Calculations on the neutral Cu vacancy in Pt$_3$CuAl$_4$ in #146 (32-atom host supercell, chemical potentials taken from the elemental phases) with AM05 (remark: doubtful: it includes the strain energy of another functional's geometry) yield an E$_{form}$ of 0.52 eV.
With BLYP, we obtain for the neutral W vacancy (next to 1 Ge and 9 Si) in ordered WGe$_{0.75}$Si$_{1.25}$ in #38 (24-atom host supercell, chemical potentials taken from the elemental phases) (remark: doubtful: it includes the strain energy of another functional's geometry) an E$_{form}$ of 2.03 eV.
With DFT-PBEsol, we obtain for a neutral As antisite on the P site (site 3 of 5) in a sheet of Ge$_5$SiAsP$_5$ (36-atom host supercell, chemical potentials taken from the elemental phases) (remark: doubtful: it includes the strain energy of another functional's geometry) an E$_{form}$ of -0.05 eV.
With DFT (r2SCAN), we obtain for a neutral Si vacancy (site 3 of 7) in GeSi7 in P1 (32-atom cell, Ge-rich) (remark: doubtful: it includes the strain energy of another functional's geometry) an E$_{form}$ of 3.66 eV.